Calculated properties

At the ωB97M-V//ωB97X-D3(BJ) level, the gas-phase dissociative electron attachment e⁻ + InMe2(Me-amd) → InMe2⁻ + Me-amd (Me-amd: N,N'-dimethylacetamidinato) (remark: not checked against measurements) shows a thermochemical threshold Eth(0 K) of 2.41 eV. According to PBE0-D3(BJ)//ωB97X-D3(BJ), the Fe⁺ + S⁻ ion-pair channel in gas-phase electron–FeS collisions (remark: not checked against measurements; a ground state's spin is unsure) has a thermochemical threshold Eth(0 K) of 8.97 eV. At the B2GP-PLYP-D3(BJ)//ωB97X-D3(BJ) level, the gas-phase ion-pair formation e⁻ + FeCpH(CO)2 → FeH(CO)2⁺ + Cp⁻ + e⁻ (remark: not checked against measurements; a ground state's spin is unsure; spin-contaminated; a structure keeps a stray imaginary mode) shows a thermochemical threshold Eth(0 K) of 10.78 eV. According to ωB97M-V//ωB97X-D3(BJ), the gas-phase dissociative electron attachment e⁻ + ZrCp2Cl → ZrCpCl⁻ + Cp (remark: not checked against measurements; a ground state's spin is unsure) has a thermochemical threshold Eth(0 K) of 3.88 eV. At the PBE0-D3(BJ)//ωB97X-D3(BJ) level, the gas-phase ion-pair formation e⁻ + SiF(NHMe) → Si(NHMe)⁺ + F⁻ + e⁻ (remark: not checked against measurements) shows a thermochemical threshold Eth(0 K) of 9.64 eV. According to B2GP-PLYP-D3(BJ)//ωB97X-D3(BJ), the OH⁺ + AsO + 2e⁻ fragmentation channel of gas-phase AsO(OH) under electron impact (remark: not checked against measurements) has a thermochemical threshold Eth(0 K) of 16.81 eV. According to CCSD(T)//ωB97X-D3(BJ), the gas-phase dissociative electron attachment e⁻ + ZnCl(OMe) → Zn(OMe)⁻ + Cl (remark: not checked against measurements) has a thermochemical threshold Eth(0 K) of 2.84 eV. At the ωB97M-V//ωB97X-D3(BJ) level, the gas-phase dissociative electron attachment e⁻ + Sn(iPr)(NMe2) → Sn(NMe2)⁻ + iPr (remark: not checked against measurements) shows a thermochemical threshold Eth(0 K) of 1.44 eV. At the r2SCAN-D4//ωB97X-D3(BJ) level, the gas-phase ion-pair formation e⁻ + Mo(NtBu)2(NH2) → Mo(NtBu)(NH2)⁻ + NtBu⁺ (rearranged) + e⁻ (remark: not checked against measurements) shows a thermochemical threshold Eth(0 K) of 10.08 eV. According to B2GP-PLYP-D3(BJ)//ωB97X-D3(BJ), the electron-attachment-induced cleavage of vapor-phase YCl₂I into neutral YCl₂ and the atomic iodine anion (remark: not checked against measurements) has a thermochemical threshold Eth(0 K) of 0.96 eV. According to PBE0-D3(BJ)//ωB97X-D3(BJ), the gas-phase dissociative ionization e⁻ + VO(NH2) → V(NH2)⁺ + O + 2 e⁻ (remark: not checked against measurements) has a thermochemical threshold Eth(0 K) of 12.60 eV. At the B2GP-PLYP-D3(BJ)//ωB97X-D3(BJ) level, the gas-phase dissociative electron attachment e⁻ + RhMe(CO)4 → RhMe(CO)3⁻ + CO (remark: not checked against measurements) shows a thermochemical threshold Eth(0 K) of -0.26 eV.